DFT results

Compound; Case; Method; Remark; Result
amorphous mixed oxide of indium, gallium and zinc in the atomic proportions 3:1:1; "O atom (bonded to 3 In; 3.37 Å from the defect) at interstitial H (charge -1; as H on metal; nearest metals Zn at 1.6 Å, In at 1.9 Å, In at 2.3 Å, Zn at 3.0 Å and Zn at 3.5 Å)"; LAK on r²SCAN geometries; "such values missed their lab check; a learned potential made the glass; usually not the lowest form at this charge"; quadrupole coupling C_Q of ¹⁷O 5.48 MHz
reaction AlCpI* → AlI* + (Cp)* on Al-terminated Ni2Al3(10-11); -; harmonic transition-state theory on r²SCAN+rVV10//rev-vdW-DF2; "the same calculation in rev-vdW-DF2 missed its lab check on barriers; the barrier may be far too high, as the top wasn't joined to the reactant; no saddle, as the path falls straight to the products"; "log10 of the forward rate constant in s⁻¹ (200 °C) 9.8; log10 of the forward rate constant in s⁻¹ (300 °C) 10.3; log10 of the forward rate constant in s⁻¹ (400 °C) 10.8; log10 of the backward rate constant in s⁻¹ (300 °C, per site at unit coverages) 6.1"
amorphous gallium-zinc oxide (2:1 Ga:Zn); O atom (bonded to 2 Ga and 1 Zn at 1.82 to 2.04 Å), quenched, defect-free, sample ID 7; HSE06 on r²SCAN geometries; "such values missed their lab check; a learned potential made the glass"; quadrupole coupling C_Q of ¹⁷O 6.89 MHz
α-cristobalite SiO2(101) with 4.9 single silanols per nm²; "P atom (in a molecule with no bond to the surface; bonded to 3 C) of intact adsorbed PEt3, coverage 0.61 per nm²"; r²SCAN on r²SCAN+rVV10 geometries; -; "Bader charge of P (ground state) 1.44 e; Bader charge of P (with the core hole, counting its charge) 0.31 e; adsorbate's gain of Bader electrons with the core hole (which overstates the charge transfer) 0.11"